Calculated properties

alpha-Al2O3 (space group R-3c), Ga on Al's site, neutral, 1e20 defects/cm³ by HSE06 (partly with r2SCAN force constants) + T-matrix and Boltzmann transport (remark: the same calculation in r2SCAN missed its lab check) => average phonon-defect scattering rate at 2 THz due to the mass difference only 0.21 ns⁻¹, average phonon-defect scattering rate at 3 THz due to the mass difference only 1.4 ns⁻¹, average phonon-defect scattering rate at 4 THz due to the mass difference only 7.1 ns⁻¹, average phonon-defect scattering rate at 6 THz due to the mass difference only 130 ns⁻¹, average phonon-defect scattering rate at 8 THz due to the mass difference only 83 ns⁻¹, average phonon-defect scattering rate at 12 THz due to the mass difference only 37 ns⁻¹